Computed values

When orthorhombic BaMgAg (Pnma) is calculated with PBEsol, the elastic-constant Debye temperature T_D is 151.6 K.
We ran LDA on an isolated sheet of monoclinic CoSeBr (C2/m) (4L) and found that its calculated smallest valence-to-conduction band gap at the same k-point is 0.330 eV.
When orthorhombic NbCo6Al5 (Cmmm) is calculated with PBEsol, the heat of formation is -0.54 eV per atom.
When the neutral point defect v(Zn) (4-fold site) in tetragonal Sr2PtZn3Ga4 (P-4m2) (relative to the pure elements, supercell of 30 atoms) is calculated with PBEsol, the defect formation energy is 0.67 eV.
When rhombohedral In2CoNiSb2 (R3m) is calculated with MGGAC, the density of states within about 0.2 eV of the Fermi energy is 0.283 states/eV per atom.
We ran r2SCAN+D3(BJ)-ATM on the (110) surface plane of tetragonal WPd2Ag (P4/mmm) (d_slab = 7.9 Å) and found that its surface energy is 2.15 J m⁻².
We ran PBEsol on orthorhombic Sc3HfZr2Ru3Ir3 (Imm2) and found that its heat of formation is -0.84 eV per atom.
We ran r2SCAN on the (11-20) surface plane of rhombohedral CdAlSbS (R3m) (d_slab = 8.5 Å) and found that its VBM depth below vacuum is 5.52 eV.